According to ωB97X-D3(BJ), gaseous V(NtBu)H3⁺ (doublet, rearranged, cation of: (tert-butylimido)trihydridovanadium) (remark: lacks the spin-orbit correction) has a r(V-N) of 1.800 Å and a minimum V-H distance of 1.932 Å.
According to ωB97X-D3(BJ), the gas-phase reaction of V(N(CH3)2)4 with CH3OH to form V(N(CH3)2)3(CH3O) and HN(CH3)2 has a length of the reacting V–N bond in the first reactant of 1.85 Å, a Mayer bond order of the reacting V-N bond in the first reactant of 0.95, a Hirshfeld charge q_V in reactant 1 of 0.43 e, a r(H-O) for the reacting bond of reactant 2 of 0.96 Å and a Mayer bond order of the reacting H-O bond in the second reactant of 0.98.